Calculated properties

B1 lutetium nitride by DFT-LDA -> density of states N(E) averaged over approximately EF ± 0.2 eV 0.051 states/eV per atom
MoNbTe₄ [No. 187] by rVV10 -> ΔHf -0.27 eV/atom
CaPd₂Si₂ [No. 139] by r²SCAN -> density of states N(E) averaged over approximately EF ± 0.2 eV 0.522 states/eV per atom
ordered LiTa₀.₅Nb₀.₅O₃ [No. 148] by GGA-PBEsol -> a 5.157 Å, lattice parameter c 13.70 Å, mass density 6.058 g cm⁻³, average nearest-neighbor distance 1.979 Å